When wurtzite BP (#186) is calculated with PBE0, the net spin moment is 0.00 μB per atom.
We ran DFT-PBEsol on tetragonal Ir$_2$MgSi$_2$ (#139) and found that its net spin moment is 0.00 μB per atom.
We ran DFT-r2SCAN on monoclinic NaO$_6$Te$_2$ (#3) and found that its net spin moment is 0.00 μB per atom.
We ran DFT-r2SCAN on ErNbO4 (Cmc21) (remark: 4f moments left out) and found that its net spin moment is 0.00 μB per atom.
When cubic CuHfScZn (#216) is calculated with DFT-PBEsol, the net spin moment is 0.16 μB per atom.
We ran DFT-r2SCAN on rhombohedral BiCs$_2$O$_6$Re (#160) and found that its net spin moment is 0.00 μB per atom.
When monoclinic As$_2$S$_2$Te (#14) is calculated with r²SCAN+rVV10, the net spin moment is 0.00 μB per atom.
We ran DFT-r2SCAN on PmDyHg2 (Fm-3m) (remark: 4f moments left out) and found that its net spin moment is 0.00 μB per atom.
We ran DFT-r2SCAN on Rb3Ga5Al4 (I-4m2) and found that its net spin moment is 0.00 μB per atom.
We ran DFT-PBEsol on tetragonal GaH$_4$Rb (#129) and found that its net spin moment is 0.00 μB per atom.
When tetragonal BCuO$_2$ (#122) is calculated with DFT-HSE06, the net spin moment is 0.00 μB per atom.
When tetragonal GeMg$_5$Ni$_2$ (#140) is calculated with DFT-r2SCAN, the net spin moment is 0.00 μB per atom.
We ran rev-vdW-DF2 on monoclinic AlBr$_4$I (#12) and found that its net spin moment is 0.00 μB per atom.
When cubic CFe$_3$Nb$_3$ (#227) is calculated with DFT-r2SCAN, the net spin moment is 0.88 μB per atom.
We ran DFT-r2SCAN on tetragonal BaCd$_2$Pd$_2$ (#129) and found that its net spin moment is 0.00 μB per atom.
When rhombohedral BaS$_3$Te (#161) is calculated with DFT-r2SCAN, the net spin moment is 0.00 μB per atom.
When cubic BaMgO$_6$Ta$_2$ (#225) is calculated with DFT-r2SCAN, the net spin moment is 0.00 μB per atom.
When tetragonal As$_2$CaNi$_4$ (#136) is calculated with r²SCAN+rVV10, the net spin moment is 0.00 μB per atom.
When hexagonal TeZr (#187) is calculated with DFT-r2SCAN, the net spin moment is 0.00 μB per atom.
When RaZrS3 (Pnma) is calculated with r²SCAN+rVV10, the net spin moment is 0.00 μB per atom.
We ran r²SCAN+rVV10 on tetragonal AuGaPo$_2$ (#122) and found that its net spin moment is 0.00 μB per atom.
When tetragonal Os$_2$P$_2$Th (#139) is calculated with DFT-r2SCAN, the net spin moment is 0.00 μB per atom.
When monoclinic MoSe$_3$ (#11) is calculated with r²SCAN+rVV10, the net spin moment is 0.00 μB per atom.
When Ti3Sb (Cmme) is calculated with DFT-r2SCAN, the net spin moment is 0.00 μB per atom.